Calculated properties

With r²SCAN+rVV10, we obtain for the band of the bend of SiH bonded to three Si (2 modes per cell) at the reacting site after the step H2Se(g) → SeH* + H* (at the two atoms of one dimer (bare Si and bare Si)) on Si(001)-2×1 with adsorbed Cl on all spectator sites (supercell cross-section 2.4 nm²) (remark: not checked against measurements; this method's intensities are noisy on Si and Ge, and weak ones by twofold or more; the product may have lower forms) an I<sub>IR</sub> per cell (E ⊥ surface) of 0.0 km/mol.
Calculations on the band of the C-C stretch of CH bonded to two C and Ru (mixed with the bend of CH bonded to two C and Ru; the higher in wavenumber of 2 such; one mode per cell) at the reacting site after the step O-H* + Ru(EtCp)(dmpd) → O-Ru(EtCp)* + Hdmpd (dmpd = 2,4-dimethylpentadienyl) on (101) surface of α-cristobalite SiO<sub>2</sub> with 4.9 Q³ silanols/nm² (supercell cross-section 1.6 nm²) with r²SCAN+rVV10 (remark: not checked against measurements; the product may have lower forms) yield an I<sub>IR</sub> per cell (E ⊥ surface) of 0.2 km/mol.
With r²SCAN+rVV10, we obtain for the band of the twist of NH2 bonded to two Si (mixed with the Mo-N stretch of N bonded to Mo and Si; Si-N stretch of N bonded to Mo and Si; the lower in wavenumber of 2 such; one mode per cell) at the reacting site after the step N-MoF5* + NH3 → N-MoF4(NH2)* + HF (earlier: MoF6 binds at N-H and loses F as HF; one surface proton had also moved) on β-Si<sub>3</sub>N<sub>4</sub>(0001) surface terminated with 6.0 NH<sub>2</sub> and 6.0 NH per nm² (supercell cross-section 1.5 nm²) (remark: not checked against measurements; the product may have lower forms) an I<sub>IR</sub> per cell (E ⊥ surface) of 150 km/mol.